| Compound | Case | Method | Remark | E_a,fwd (from the adjacent pre-TS minimum) [eV] | Reverse E_a from the product-side minimum next to the TS [eV] |
|---|---|---|---|---|---|
| elementary step cyclo-C6* → open-chain C6* over Rh(111) | chain-C6: a chain of bare carbon atoms, ring-C6: a ring of bare carbon atoms | non-spin-polarized r2SCAN+rVV10//rev-vdW-DF2 in VASP | the same calculation in rev-vdW-DF2 missed its lab check; these minima needn't be the lowest | 1.177 | 0.804 |
| SiClF3* → SiF3* + Cl* on NiSi(111) | - | non-spin-polarized r2SCAN+rVV10//rev-vdW-DF2 in VASP | the same calculation in rev-vdW-DF2 missed its lab check; these minima needn't be the lowest | 0.476 | 1.425 |
| H-elimination step cyclo[CH2CH2CH2CH2CH2CH2]* → cyclo[CH2CH2CH2CH2CH2CH]* + H* on an Mo(321) slab | - | non-spin-polarized r2SCAN+rVV10//rev-vdW-DF2 | the same calculation in rev-vdW-DF2 missed its lab check; these minima needn't be the lowest | 0.421 | 0.655 |
| reaction cyclo[CH2CH2CH2CHCHCH]* → chd* + H* on RuAl(100) | chd: 1,3-cyclohexadiene | non-spin-polarized r2SCAN+rVV10//rev-vdW-DF2 | the same calculation in rev-vdW-DF2 missed its lab check; these minima needn't be the lowest | 1.074 | 1.127 |
| reaction CH3NH* → CH2NH* + H* on CsCl-type RuSi(110) | - | non-spin-polarized r2SCAN+rVV10//rev-vdW-DF2 | the same calculation in rev-vdW-DF2 missed its lab check; these minima needn't be the lowest | 0.875 | 0.250 |
| the reaction CH3C(O)2CHC(CH3)O* → CH3C(CH)O* + CH3C(O)O* on Ru(0001) | - | non-spin-polarized r2SCAN+rVV10//rev-vdW-DF2 | the same calculation in rev-vdW-DF2 missed its lab check; these minima needn't be the lowest | 0.205 | 1.584 |
| reaction cyclo[CCHCHCHCHCH]* → cyclo[CCCHCHCHCH]* + H* on Al3Ti(110) | - | non-spin-polarized r2SCAN+rVV10//rev-vdW-DF2 | the same calculation in rev-vdW-DF2 missed its lab check; these minima needn't be the lowest | 0.907 | 0.602 |
| reaction Ta(HN(CH3)2)(NH2)* → Ta(NH2)* + HN(CH3)2* on ε-TaN(10-11) | - | non-spin-polarized r2SCAN+rVV10//rev-vdW-DF2 in VASP | the same calculation in rev-vdW-DF2 missed its lab check; these minima needn't be the lowest | 1.037 | 0.077 |
| reaction Ir(EtCp)* → Ir* + (EtCp)* on IrAl(110) | - | non-spin-polarized r2SCAN+rVV10//rev-vdW-DF2 in VASP | the same calculation in rev-vdW-DF2 missed its lab check; these minima needn't be the lowest | 0.939 | 0.081 |
| dissociation step CH3C(CH2)CH2(ad) → C(CH2)3(ad) + H(ad) on the Cu(111) facet | tmm: trimethylenemethane | non-spin-polarized r2SCAN+rVV10//rev-vdW-DF2 in VASP | the same calculation in rev-vdW-DF2 missed its lab check; these minima needn't be the lowest | 0.957 | 0.491 |
| the reaction CH3CNCH3* → CH3NCCH2* + H* on Al3Sc(111) | - | non-spin-polarized r2SCAN+rVV10//rev-vdW-DF2 in VASP | the same calculation in rev-vdW-DF2 missed its lab check; these minima needn't be the lowest | 0.883 | 0.772 |
| the reaction CHCHCHC* → CHCHCH* + C* on tetragonal MoSi2(112) | - | non-spin-polarized r2SCAN+rVV10//rev-vdW-DF2 | the same calculation in rev-vdW-DF2 missed its lab check; these minima needn't be the lowest | 1.632 | 0.768 |
| reaction NH3* + Cl* → NH2* + HCl* on γ-TiAl(110) | - | non-spin-polarized r2SCAN+rVV10//rev-vdW-DF2 in VASP | the same calculation in rev-vdW-DF2 missed its lab check; these minima needn't be the lowest | 1.808 | 0.611 |
| the reaction CH3O* → CH3* + O* on RhAl(110) | - | non-spin-polarized r2SCAN+rVV10//rev-vdW-DF2 in VASP | the same calculation in rev-vdW-DF2 missed its lab check; these minima needn't be the lowest | 1.306 | 1.420 |
| surface reaction HI* + Br* → HBr* + I* on the W(110) surface | - | non-spin-polarized r2SCAN+rVV10//rev-vdW-DF2 | the same calculation in rev-vdW-DF2 missed its lab check; these minima needn't be the lowest | 0.219 | 0.091 |
| CH3CH* → CH3* + CH* on HfSi(210) | - | non-spin-polarized r2SCAN+rVV10//rev-vdW-DF2 | the same calculation in rev-vdW-DF2 missed its lab check; these minima needn't be the lowest | 1.640 | 0.549 |
| SiCl3OH* → SiCl3* + OH* on Mo3Si(110) | - | non-spin-polarized r2SCAN+rVV10//rev-vdW-DF2 | the same calculation in rev-vdW-DF2 missed its lab check; these minima needn't be the lowest | 0.166 | 0.061 |
| CH2CC* → CHCC* + H* on IrSi(011) | - | non-spin-polarized r2SCAN+rVV10//rev-vdW-DF2 in VASP | the same calculation in rev-vdW-DF2 missed its lab check; these minima needn't be the lowest | 1.191 | 1.189 |
| the reaction cod* → cyclo[CH2CH2CHCHCH2CHCHCH]* + H* on θ-CuAl2(001) | cod: 1,5-cyclooctadiene | non-spin-polarized r2SCAN+rVV10//rev-vdW-DF2 | the same calculation in rev-vdW-DF2 missed its lab check; these minima needn't be the lowest | 0.828 | 0.304 |
| reaction CH3CH* → CH2CH* + H* on δ-Ni2Si(100) | - | non-spin-polarized r2SCAN+rVV10//rev-vdW-DF2 in VASP | the same calculation in rev-vdW-DF2 missed its lab check; these minima needn't be the lowest | 0.239 | 0.465 |
| reaction SiHCl* → SiH* + Cl* on MnP-type RhSi(011) | - | non-spin-polarized r2SCAN+rVV10//rev-vdW-DF2 in VASP | the same calculation in rev-vdW-DF2 missed its lab check; these minima needn't be the lowest | 0.346 | 0.483 |
| SiHCH3* → CH3* + SiH* on CoSi(100) | - | non-spin-polarized r2SCAN+rVV10//rev-vdW-DF2 in VASP | the same calculation in rev-vdW-DF2 missed its lab check; these minima needn't be the lowest | 0.556 | 0.117 |
| the reaction cyclo[CH(SiCl2)CHCHCHCH]* → (Cp)* + SiCl2* on ZrSi2(021) | - | non-spin-polarized r2SCAN+rVV10//rev-vdW-DF2 in VASP | the same calculation in rev-vdW-DF2 missed its lab check; these minima needn't be the lowest | 0.006 | 0.298 |
| Co(CH2CHCH2)* → Co(CH2CHCH)* + H* on CoSi2(111) | - | non-spin-polarized r2SCAN+rVV10//rev-vdW-DF2 in VASP | the same calculation in rev-vdW-DF2 missed its lab check; these minima needn't be the lowest | 1.168 | 0.641 |